Computed values

Calculations on the band of the torsion of OH bonded to Si (mixed with the bend of OH bonded to Hf; the higher in wavenumber of 2 such; one mode per cell) at the reacting site before the step O-Hf(C5H5)(OH)2* + H2O → O-Hf(OH)3* + CpH (earlier: HfCp(NMe2)3 binds at O-H and loses NMe2 as HNMe2, then H2O replaces the grafted group's NMe2 with OH, releasing HNMe2 (twice)) on α-cristobalite SiO2(101) with 4.9 single silanols per nm² (1.6 nm² cell) with GGA-PBEsol (remark: not checked against measurements; rough, from few k-points) yield an absolute IR intensity A per cell (E ∥ surface, both directions summed) of 130 km/mol.

With r2SCAN+rVV10, we obtain for the band of the rock of CH3 bonded to Ge (2 modes per cell) at the reacting site after the step SiH3CH3(g) → SiH3* + CH3* (at neighbouring atoms of two dimers in one row (bare Ge and bare Ge)) on Si(001)-(2×1) slab with the remaining surface sites passivated by hydrogen (2.4 nm² cell) (remark: not checked against measurements; the product may have lower forms) an I_IR per cell (E ⊥ surface) of 0.5 km/mol.

Calculations on the band of the symmetric Ru-C stretch of CH3 bonded to three Ru (one mode per cell) at the reacting site after the step NMe2* → NMe* + CH3* (earlier: NMe2 is adsorbed alone) on adsorbate-free Ru(0001) (1.0 nm² cell) with GGA-PBEsol (remark: not checked against measurements; the product may have lower forms) yield an I_IR per cell (E ⊥ surface) of 0.1 km/mol.

Calculations on the band of the rock of NH2 bonded to Si (the lower in wavenumber of 2 such; 2 modes per cell) at the reacting site after the step N-H* + MoF6 → N-MoF5* + HF on β-Si3N4(0001) with NH2 and NH coverages of 6.0 and 6.0 nm⁻² (1.5 nm² cell) with rev-vdW-DF2 (remark: not checked against measurements; other bonds also changed, which the equation doesn't show; the product may have lower forms) yield an I_IR per cell (E ⊥ surface) of 0.6 km/mol.

With GGA-PBEsol, we obtain for the band of the bend of SiH bonded to four Mo (2 modes per cell) at the reacting site after the step SiH2* → SiH* + H* (earlier: SiH4 dissociates at its bond to H, then the fragment gives H to the face) on adsorbate-free Mo(110) (1.1 nm² cell) (remark: not checked against measurements; the product may have lower forms) an I_IR per cell (E ⊥ surface) of 0.0 km/mol.

With r2SCAN+rVV10, we obtain for the band of the Ga-O stretch of O bonded to Ga and W (one mode per cell) at the reacting site before the step O-H* + O-WF5* → (O)2WF4* + HF (earlier: WF6 binds at O-H and loses F as HF) on InGaZnO4 (amorphous, surface OH: 6.9 nm⁻²) (1.2 nm² cell) (remark: not checked against measurements; one small patch, and a learned potential made the glass; less sure, as it couples to atoms that were held) an I_IR per cell (E ⊥ surface) of 6.9 km/mol.